DFT results

r²SCAN gives SiN₃Cl (space group P2₁/m) a wavenumber of the lowest-lying optical phonon at the Brillouin zone centre (negative if imaginary) of 35.30 cm⁻¹, a mean high-frequency relative permittivity of 3.328 and a long-wavelength index of refraction (isotropic average) of 1.824.
HSE06 predicts that ZnPt₂In (space group Pmm2) has a wavenumber of the lowest-lying optical phonon at the Brillouin zone centre (negative if imaginary) of 36.65 cm⁻¹.
LDA predicts that Hf₂ZrNi (space group P4/mmm) has an enthalpy of formation of -0.25 eV per atom.
PET-MAD-S 1.6 (machine-learned potential) gives Ca3SeTe2 (space group Immm) a cell volume per atom of 30.4 Å^3/atom.
optPBE-vdW gives ordered PbZnSe₁.₅Te₀.₅ (space group Cm) (remark: doubtful) an electron effective mass m* of 0.24 m_0.
LDA gives V₄NiGaC₂ (space group P6̄m2) a N(E) within ~0.2 eV of E_F of 0.618 states/eV per atom.
r²SCAN gives CsNa₂LaCl₆ (space group R3) an enthalpy of formation of -2.38 eV per atom.
r²SCAN gives WNi3 (space group I4/mmm) a phonon resistivity ρ_ph perpendicular to c at T = 300 K of 16.50 uOhm cm, a c-axis electron-phonon resistivity at 300 K of 55.09 uOhm cm, a total EPC strength λ of 0.399 and an electron mean free path at 300 K of 5.587 nm.
HISS gives VPdGe (space group P6̄2m) (remark: not the ground state) a net magnetization of 0.80 μB/atom.
SG4 predicts that LiAlTe₂ (space group I4/mcm) (remark: doubtful) has a direction-averaged hole mass m_h (harmonic mean) of 0.383 m_0.
AM05 gives Sc2NiSb (space group Amm2) an enthalpy of formation of -0.67 eV per atom.
PET-MAD-S 1.6 (machine-learned potential) predicts that ordered NaCl₀.₇₅Br₀.₂₅ (space group Pm3̄m) has an enthalpy of formation of -2.05 eV per atom.